* asymmetric 48.9° grain boundary (1 -4 0)/(-10 -2 7) (Σ51) in CsCl-type ScAl: GGA-PBEsol (remark: not checked against measurements; a lower structure may exist; may depend on the cell's size) grain boundary energy (γgb) 0.78 J/m2
* 2H-Se2W in P63/mmc, gold in an interstitial position (Au_i): r2SCAN+rVV10 with HSE06 band edges (remark: a lower state may be missing; a charge may not be stable) zero-phonon line energy E_ZPL for capture of a hole by the defect with charge 0 1.07 eV, relaxation energy for hole capture in charge state 0 0.16 eV, emission linewidth at 300 K for hole capture by the 0 charge state 0.21 eV
* gas-phase dissociative electron attachment e⁻ + GaBr3(SMe2) → GaBr2(SMe2)⁻ + Br: ωB97M-V//ωB97X-D3(BJ) (remark: not checked against measurements) 0 K thermochemical limit for the reaction 0.99 eV
* pristine GaAs(001) c(4×4)β, reaction PH3(g) → PH2* + H* (dissociative adsorption) at the two atoms of one dimer (bare As and bare As), the dimer is the middle one of its block, 1.28 nm² cell: HSE06-D3(BJ)//r2SCAN+rVV10 (remark: not checked against measurements) binding energy before reaction (negative if bound) -0.40 eV
* amorphous InGaZnO_x (In/Ga/Zn molar ratio 3/1/2), In atom (bonded to 5 O; to 6 O without the defect; 2.65 Å from the defect) at an O vacancy (charge +2; the missing O was bonded to 1 In, 1 Ga and 2 Zn; nearest metals Zn at 2.3 Å, In at 2.7 Å, Zn at 2.7 Å, Ga at 2.9 Å and Ga at 3.3 Å): r²SCAN (remark: such values missed their lab check, which had only other elements; a learned potential made the glass) quadrupole coupling constant C_Q of ¹¹⁵In 223 MHz, electric field gradient asymmetry parameter 0.27
* gas-phase dissociation SnH3(tBu) → SnH2(tBu) + H: B2GP-PLYP-D3(BJ)//ωB97X-D3(BJ) (remark: not checked against measurements) bond dissociation energy (BDE) at 0 K 3.12 eV
* gas-phase reaction Ir(EtCp)(chd) → Ir(chd) + EtCp, chd: 1,3-cyclohexadiene: a collision-limit estimate on ωB97M(2)//PBE0-D3(BJ) (remark: not checked against measurements) log10 of an upper bound on the high-pressure rate constant in s⁻¹ at 200 °C -40.5, log10 of an upper bound on the high-pressure rate constant in s⁻¹ at 300 °C -29.7, log10 of an upper bound on the high-pressure rate constant in s⁻¹ at 400 °C -22.1
* Cl on O's site in amorphous In-Zn oxide (In:Zn = 2:1), mean over sites: HISS (remark: a learned potential made the glass; not checked against measurements; the sites that gave a value needn't be typical) incorporation energy of ½Cl2 into the O vacancy (initial charge 0, final charge +1, Fermi energy at the CBM, negative if exothermic) -2.04 eV
* the reaction Rh(C2H4)2(Cp)* → Rh(C2H4)(Cp)* + C2H4* on Al/Rh-terminated RhAl(110): harmonic transition-state theory on optB88-vdW//rev-vdW-DF2 (remark: the same calculation in rev-vdW-DF2 missed its lab check on barriers; only an estimate, as no saddle converged) log₁₀ of the forward rate constant kf (s⁻¹) at 200 °C 0.6, log₁₀ of the forward rate constant kf (s⁻¹) at 300 °C 3.2, log₁₀ of the forward rate constant kf (s⁻¹) at 400 °C 5.0, log₁₀(k_−1/s⁻¹), reverse step, per site with θ = 1 for each reacting adsorbate, T = 300 °C -9.3, log10 of the reaction probability per incident gas molecule at 300 °C -7.1
* La2O3 in P-3m1, A-type structure, in tension along [0001], other stresses relaxed: GGA-PBEsol (remark: not checked against measurements) ε_eng at peak tensile stress 15 %
* one N2 molecule on free-standing monolayer 1H-MoS2 with one Mo vacancy: RPBE-D3(0) on r2SCAN+rVV10 geometries (remark: r2SCAN+rVV10 missed its lab check on the few such cases measured; the gas bonds to the opening on its way, and may stay there; partly strain, at r2SCAN+rVV10's lattice constant) ΔETS for permeation (vs. free gas) 3.76 eV, penetration barrier relative to the physisorption minimum 3.86 eV
* the reactant complex of the gas-phase protolysis TiBr4 + (CH3)3CNH2 → Ti((CH3)3CNH)Br3 + HBr, singlet: ωB97X-D3(BJ) ΔS(298 K, 1 bar) relative to separated reactants -163.6 J/(mol K), Hirshfeld partial charge summed over the first reactant's atoms -0.21 e
* the aqueous cleavage of the Ge-Si bond of GeH(SiH3)(OH)-SiH3 (a cluster model of SiGe) by HF, 3 further explicit waters, etchant at 1 mol/L, associative path: ωB97M-V/SMD//B3LYP-D4 (remark: this method missed its lab check) electronic energy of the pre-reaction complex with respect to the separated reactants -32.7 kJ/mol, ΔEel(separated reactants → TS1, Ge–F formation + 4 H transfers) 8.8 kJ/mol, adduct-intermediate electronic energy measured from the reactants at infinite separation -50.2 kJ/mol, E_elec of transition state TS2 (Ge–Si cleavage with 2-fold H transfer) relative to the sum of the isolated reactant energies 118.3 kJ/mol, electronic energy of the product complex relative to the isolated reactants -58.0 kJ/mol
* the reaction SiCl3OC(CH3)(CHC(CH3)(O))* → SiCl2OC(CH3)(CHC(CH3)(O))* + Cl* on Co/Si-terminated CoSi(100): RPBE//rev-vdW-DF2 saddle-point energy with respect to the gaseous reactant 0.69 eV
* α-cristobalite SiO2(101) slab terminated by 2.4 Me3SiO and 2.4 OH groups per nm² of surface, Ta atom (bonded to 5 Cl, and to O of the surface) of intact adsorbed TaCl5, coverage 0.61 per nm²: PBEsol ΔSCF on r2SCAN+rVV10 geometries (remark: not checked against measurements; one of several forms of this termination; less sure, as electrons probably drifted into a level that the hole pulls down; less sure for a transition metal in a compound) shift in Ta 4f7/2 core ionisation energy relative to tantalum attached to 5 Cl in TaCl5 gas -1.75 eV
* gaseous SnH2(OH)2, name: dihydridodihydroxotin: binary-encounter-Bethe (BEB) theory on Hartree-Fock orbitals with an ωB97M-V threshold (remark: not checked against measurements) total ionization cross section at an incident electron energy of 12 eV 0.100 Å², total ionization cross section at an incident electron energy of 15 eV 0.723 Å², total ionization cross section at an incident electron energy of 20 eV 2.34 Å², total ionization cross section at an incident electron energy of 30 eV 4.88 Å², total ionization cross section at an incident electron energy of 50 eV 7.02 Å², total ionization cross section at an incident electron energy of 70 eV 7.60 Å²